Task: estimate the PET-OMat-S (machine-learned potential) result for SnGe$_{3}$SSe$_{3}$ (Cm, no. 8).
Answer: volume per atom 24.4 Å³/atom

Task: estimate the r2SCAN meta-GGA result for ScAuHg (P4/mmm, no. 123).
Answer: single-crystal elastic constant C33 145.0 GPa, single-crystal elastic constant C44 37.72 GPa and Poisson's ratio from the Hill-averaged bulk and shear moduli 0.370